First-principles data

Calculations on Zn2Ga2Sn [P-3m1, No. 164] with PET-OMat-S (machine-learned potential) yield an enthalpy of formation of 0.09 eV/atom.
With MACE-MPA-0+D3(BJ) (machine-learned potential), we obtain for BeHg2O3 [Imm2] an enthalpy of formation of -1.09 eV/atom.
Calculations on CsAgTe [P63/mmc, No. 194] with SevenNet-l3i5 (machine-learned potential) yield an enthalpy of formation of -0.67 eV/atom.
With optB86b-vdW, we obtain for HfCu2 [P6/mmm, No. 191] an enthalpy of formation of -0.15 eV/atom.
Calculations on BAl3P3Sb [Pmm2] with r2SCAN yield an enthalpy of formation of -0.26 eV/atom.
With LDA, we obtain for CaMgPt2Al [I-4m2] an enthalpy of formation of -0.90 eV/atom.
Calculations on Y3SeP2 [Immm, No. 71] with PET-OMat-S (machine-learned potential) yield an enthalpy of formation of -1.78 eV/atom.
Calculations on double perovskite Sr2AlTaO6 [Fm-3m] with PBEsol yield an enthalpy of formation of -3.20 eV/atom.